Computed values

transition-state theory on rev-vdW-DF2//r2SCAN+rVV10 run on hydroxylated α-Al₂O₃ substrate, (0001) face, bridging OH site density 15.3 nm⁻², reaction Ni(CO)4 → Ni(CO)3* + CO (neutral ligand's displacement), 1.37 nm² cell (remark: not checked against measurements) finished: log₁₀ of the first-order rate constant for reaction from the adsorbed state, in s⁻¹, at 300 °C = 5.2, log₁₀ of the first-order rate constant for reaction from the adsorbed state, in s⁻¹, at 400 °C = 6.6